crystal; functional; remark; result
amorphous Ti0.62Bi0.3Ge0.08Ox; r²SCAN with HSE06's shift; a learned potential made the glass; "computed Tauc-plot optical bandgap 3.69 eV; refractive index at 633 nm 2.359"
amorphous Si-O-N (N/(N+O) = 0.37); r²SCAN with HSE06's shift; a learned potential made the glass; "computed Tauc-plot optical bandgap 5.35 eV; refractive index at 633 nm 1.709"
amorphous Si0.54Al0.46Ox; r²SCAN with HSE06's shift; a learned potential made the glass; "computed Tauc-plot optical bandgap 6.32 eV; refractive index at 633 nm 1.548"
amorphous SiYOx (Si:Y = 93:7); r²SCAN with HSE06's shift; a learned potential made the glass; "computed Tauc-plot optical bandgap 6.72 eV; refractive index at 633 nm 1.486"
amorphous Sn–As–Te–Se (8 at.% Sn, 20 at.% As, 42 at.% Te and 30 at.% Se); r²SCAN with HSE06's shift; "a learned potential made the glass; this method failed a lab check: Tauc gap, between like materials"; computed Tauc-plot optical bandgap 0.870 eV
amorphous La50Ti31Nb19 oxide; r²SCAN with HSE06's shift; a learned potential made the glass; "computed Tauc-plot optical bandgap 4.68 eV; refractive index at 633 nm 2.139"
amorphous Ge–Sb–Te–Se (18 at.% Ge, 26 at.% Sb, 9 at.% Te and 47 at.% Se); r²SCAN with HSE06's shift; "a learned potential made the glass; this method failed a lab check: Tauc gap, between like materials"; computed Tauc-plot optical bandgap 1.03 eV
amorphous Si0.43Y0.26Zr0.24B0.07Ox; r²SCAN with HSE06's shift; a learned potential made the glass; "computed Tauc-plot optical bandgap 5.60 eV; refractive index at 633 nm 1.805"
amorphous Si-Al-Ca-O-N (cation ratio Si:Al:Ca = 53:34:13, N/(N+O) = 0.2); r²SCAN with HSE06's shift; a learned potential made the glass; "computed Tauc-plot optical bandgap 5.58 eV; refractive index at 633 nm 1.668"
amorphous Si-Sr-Al-O-N (cation ratio Si:Sr:Al = 78:12:10, N/(N+O) = 0.72); r²SCAN with HSE06's shift; a learned potential made the glass; "computed Tauc-plot optical bandgap 4.60 eV; refractive index at 633 nm 1.884"
amorphous silicon germanium oxide (Ge/(Si+Ge) = 0.21); r²SCAN with HSE06's shift; a learned potential made the glass; "computed Tauc-plot optical bandgap 5.97 eV; refractive index at 633 nm 1.503"
amorphous Zr-La-O-N (cation ratio Zr:La = 68:32, N/(N+O) = 0.15); r²SCAN with HSE06's shift; a learned potential made the glass; "computed Tauc-plot optical bandgap 3.66 eV; refractive index at 633 nm 2.245"
amorphous Ti0.55Ba0.45Ox; r²SCAN with HSE06's shift; a learned potential made the glass; "computed Tauc-plot optical bandgap 4.69 eV; refractive index at 633 nm 1.976"
amorphous Si0.5K0.28P0.16B0.06Ox; r²SCAN with HSE06's shift; a learned potential made the glass; "computed Tauc-plot optical bandgap 6.69 eV; refractive index at 633 nm 1.479"
amorphous B0.7Li0.3Ox; r²SCAN with HSE06's shift; a learned potential made the glass; "computed Tauc-plot optical bandgap 7.28 eV; refractive index at 633 nm 1.534"
amorphous Ga–As–Se (17 at.% Ga, 50 at.% As and 33 at.% Se); r²SCAN with HSE06's shift; "a learned potential made the glass; this method failed a lab check: Tauc gap, between like materials"; computed Tauc-plot optical bandgap 1.13 eV
amorphous Si–Sb–P–Te (10 at.% Si, 50 at.% Sb, 8 at.% P and 32 at.% Te); r²SCAN with HSE06's shift; "a learned potential made the glass; this method failed a lab check: Tauc gap, between like materials"; computed Tauc-plot optical bandgap 0.503 eV
amorphous Si0.5B0.44Al0.06Ox; r²SCAN with HSE06's shift; a learned potential made the glass; "computed Tauc-plot optical bandgap 8.08 eV; refractive index at 633 nm 1.467"
amorphous Si–Sb–Te–Se (20 at.% Si, 28 at.% Sb, 5 at.% Te and 47 at.% Se); r²SCAN with HSE06's shift; "a learned potential made the glass; this method failed a lab check: Tauc gap, between like materials"; computed Tauc-plot optical bandgap 1.22 eV
amorphous HfLaOx (Hf:La = 86:14); r²SCAN with HSE06's shift; a learned potential made the glass; "computed Tauc-plot optical bandgap 5.58 eV; refractive index at 633 nm 2.074"
amorphous Ti0.69Nb0.19Hf0.12Ox; r²SCAN with HSE06's shift; a learned potential made the glass; "computed Tauc-plot optical bandgap 4.09 eV; refractive index at 633 nm 2.334"
amorphous Zr0.5Ti0.39La0.11Ox; r²SCAN with HSE06's shift; a learned potential made the glass; "computed Tauc-plot optical bandgap 4.37 eV; refractive index at 633 nm 2.227"
amorphous Si0.62Na0.29B0.09Ox; r²SCAN with HSE06's shift; a learned potential made the glass; "computed Tauc-plot optical bandgap 6.18 eV; refractive index at 633 nm 1.485"
amorphous Al0.65Ta0.29Hf0.06Ox; r²SCAN with HSE06's shift; a learned potential made the glass; "computed Tauc-plot optical bandgap 5.08 eV; refractive index at 633 nm 1.870"
amorphous Hf-Lu-O-N (cation ratio Hf:Lu = 78:22, N/(N+O) = 0.5); r²SCAN with HSE06's shift; a learned potential made the glass; "computed Tauc-plot optical bandgap 3.32 eV; refractive index at 633 nm 2.445"
amorphous Ga0.42Si0.3W0.2In0.08Ox; r²SCAN with HSE06's shift; a learned potential made the glass; "computed Tauc-plot optical bandgap 4.53 eV; refractive index at 633 nm 1.722"
amorphous Si-Al-O-N (cation ratio Si:Al = 86:14, N/(N+O) = 0.6); r²SCAN with HSE06's shift; a learned potential made the glass; "computed Tauc-plot optical bandgap 4.68 eV; refractive index at 633 nm 1.816"
amorphous Hf-Sc-Si-O-N (cation ratio Hf:Sc:Si = 75:20:5, N/(N+O) = 0.5); r²SCAN with HSE06's shift; a learned potential made the glass; "computed Tauc-plot optical bandgap 3.37 eV; refractive index at 633 nm 2.435"
amorphous Pb50Bi28Nb12W10 oxide; r²SCAN with HSE06's shift; a learned potential made the glass; "computed Tauc-plot optical bandgap 3.12 eV; refractive index at 633 nm 2.178"
amorphous Ge–Te–Se–S (30 at.% Ge, 20 at.% Te, 18 at.% Se and 32 at.% S); r²SCAN with HSE06's shift; "a learned potential made the glass; this method failed a lab check: Tauc gap, between like materials"; computed Tauc-plot optical bandgap 1.26 eV
amorphous Hf0.51Ti0.35Lu0.14Ox; r²SCAN with HSE06's shift; a learned potential made the glass; "computed Tauc-plot optical bandgap 4.37 eV; refractive index at 633 nm 2.197"
amorphous Si-Al-Y-O-N (cation ratio Si:Al:Y = 50:25:25, N/(N+O) = 0.35); r²SCAN with HSE06's shift; a learned potential made the glass; "computed Tauc-plot optical bandgap 4.91 eV; refractive index at 633 nm 1.858"